According to transition-state theory on optB88-vdW//r2SCAN+rVV10, bis(cyclopentadienyl)cobalt adsorbed on a full inhibitor layer of (dimethylamino)trimethylsilane (bound by SiMe3(NMe2) → SiC5H14N* + ½ H2; 1.9 per nm²), less one molecule per cell, on bare Ru(0001) (1.57 nm² cell, gas at 10 Pa) (remark: not checked against measurements; with estimated vibrations) has a log10 of the equilibrium fractional coverage by the intact molecule, ignoring reactions (250 °C) of -0.4. According to transition-state theory on r2SCAN+rVV10, HfCl4 adsorbed on a full inhibitor layer of butyl(dimethylamino)dimethylsilane (bound by SiMe2(nBu)(NMe2) + H* → SiC6H15* + C2H7N; 2.5 per nm²) on amorphous HfO2 with 6.7 OH per 100 Å² of surface (at a gas pressure of 10 Pa, in a 1.19 nm² simulation cell) (remark: not checked against measurements; one patch of a glass that a learned potential made; with estimated vibrations) has a log10 of the equilibrium fractional coverage by the intact molecule, ignoring reactions (250 °C) of -8.9. At the transition-state theory on optB88-vdW//r2SCAN+rVV10 level, H2 adsorbed on TiN(111) with a complete layer of O on the next layer's N sites and H on every third O, carrying the product of O-H* + MoOCl4 → O-MoOCl3* + HCl (at a gas pressure of 10 Pa, in a 0.93 nm² simulation cell) (remark: not checked against measurements; the precursor's own reaction is doubtful) shows a log10 of the equilibrium fractional coverage by the intact molecule, ignoring reactions (250 °C) of -7.3. At the transition-state theory on rev-vdW-DF2//r2SCAN+rVV10 level, dicobalt hexacarbonyl tert-butylacetylene adsorbed on SiOCH, modeled as methylated amorphous SiO2 with 2.8 Si-CH3 and 1.4 OH per nm² (at a gas pressure of 10 Pa, in a 1.45 nm² simulation cell) (remark: not checked against measurements; one patch of a glass that a learned potential made; the slab may have a lower form) shows a log10 of the equilibrium fractional coverage by the intact molecule, ignoring reactions (250 °C) of -9.2. At the transition-state theory on optB88-vdW//r2SCAN+rVV10 level, (benzene)(1,3-cyclohexadiene)ruthenium adsorbed on a full inhibitor layer of butanethiol (bound by BuSH → C4H9S* + ½ H2; 6.1 per nm²), less one molecule per cell, on pristine Cu(111) (at a gas pressure of 10 Pa, in a 1.48 nm² simulation cell) (remark: not checked against measurements; with estimated vibrations) shows a log10 of the equilibrium fractional coverage by the intact molecule, ignoring reactions (250 °C) of -7.4. At the transition-state theory on r2SCAN+rVV10 level, dichlorobis(cyclopentadienyl)hafnium adsorbed on a full inhibitor layer of butanethiol (bound by BuSH → C4H9S* + ½ H2; 6.1 per nm²), less one molecule per cell, on pristine W(110) (at a gas pressure of 10 Pa, in a 1.48 nm² simulation cell) (remark: not checked against measurements; the reference layer relaxed to a lower form; with estimated vibrations) shows a log10 of the equilibrium fractional coverage by the intact molecule, ignoring reactions (250 °C) of -8.6. According to transition-state theory on r2SCAN+rVV10, MoCl5 adsorbed on a full inhibitor layer of (dimethylamino)dimethyl(3,3,3-trifluoropropyl)silane (bound by SiMe2(C2H4CF3)(NMe2) → SiC7H15NF3* + ½ H2; 2.0 per nm²), less one molecule per cell, on bare Mo(110) (1.54 nm² cell, gas at 10 Pa) (remark: not checked against measurements; with estimated vibrations) has a log10 of the equilibrium fractional coverage by the intact molecule, ignoring reactions (400 °C) of 0.0. According to transition-state theory on r2SCAN+rVV10, tricarbonyl(trimethylenemethane)ruthenium adsorbed on a full inhibitor layer of (dimethylamino)trimethylsilane (bound by SiMe3(NMe2) + H* → SiC3H9* + C2H7N; 3.4 per nm²), less one molecule per cell, on 2×1 reconstruction of Si(100) with one OH and one H coadsorbed on each dimer and OH at the same end of every dimer in a row (at a gas pressure of 10 Pa, in a 1.18 nm² simulation cell) (remark: not checked against measurements; with estimated vibrations) has a log10 of the equilibrium fractional coverage by the intact molecule, ignoring reactions (250 °C) of -7.2. At the transition-state theory on rev-vdW-DF2//r2SCAN+rVV10 level, tricarbonyl(trimethylenemethane)ruthenium adsorbed on β-Si3N4(0001) slab with surface densities of 6.0 nm⁻² for Cl and 6.0 nm⁻² for NH (at a gas pressure of 10 Pa, in a 1.50 nm² simulation cell) (remark: not checked against measurements) shows a log10 of the equilibrium fractional coverage by the intact molecule, ignoring reactions (250 °C) of -10.6.